Computed values

We ran PBEsol on Au₂Ni₂Pd₂InGe (P3m1) (at 1.5 GPa) and found that its volumetric strain is -0.984 %.

When ordered W₀.₇₅Mo₀.₂₅ (R3̄m) is calculated with PET-OMat-S (machine-learned potential), the formation energy from the elements is -0.01 eV per atom.

We ran PET-OMAD-S (machine-learned potential) on γ-titanium aluminide (P4/mmm) and found that its energy per atom referenced to the P3m1 structure is -296.3 meV per atom.

We ran LAK on SiC (silicon carbide) (Cm) and found that its average DOS within approximately ±0.2 eV of the Fermi level is 0.122 states/eV per atom.

When LaYAl2O6 (P4/mmm) is calculated with PBEsol, the lattice constant a is 5.271 Å, the unit-cell parameter c is 3.718 Å, the calculated density is 6.071 g cm⁻³, the average nearest-neighbor distance ⟨dNN⟩ is 2.014 Å, the shortest center-to-vertex distance in the Al coordination polyhedron is 1.859 Å and the maximum first-shell bond length around aluminum is 1.864 Å.

When HfPd₂ (I4/mmm) (+2.4% biaxial strain in the (001) plane, other dimensions held) is calculated with PET-OMAD-S (machine-learned potential) (remark: without LO-TO splitting), the maximum zone-center phonon frequency (no LO-TO splitting) is 178 cm^-1.

We ran PBEsol on BaCa₂F₆ (P3̄m1) (P3m1 order with 33% unlike pairs) and found that its formation energy from the elements is -3.89 eV per atom.

When LaScAl₂O₆ (P3̄m1) is calculated with revTPSS, the calculated min. direct gap is 3.929 eV.